Calculated properties

Sb_2 cluster on the clean TiN(100) surface, most favorable adsorption geometry found, cluster unreacted with the surface by RPBE (remark: the same calculation in r2SCAN+rVV10 missed its lab check) => average adatom–adatom binding energy per atom of the cluster, isolated-adatom reference (positive = attractive) 0.06 eV, E_detach (one atom to an isolated adatom) 0.12 eV, binding energy per atom relative to free atoms (positive = bound) 1.92 eV
a 2-atom Ag cluster on Si(111), with one CH3 on each top Si atom, lowest form found, unreacted with the surface by HSE06+D3(BJ)//r²SCAN+rVV10 (remark: the same calculation in r2SCAN+rVV10 missed its lab check; may include a change of the surface itself) => average adatom–adatom binding energy per atom of the cluster, isolated-adatom reference (positive = attractive) 0.76 eV, E_detach (one atom to an isolated adatom) 1.51 eV, binding energy per atom relative to free atoms (positive = bound) 1.00 eV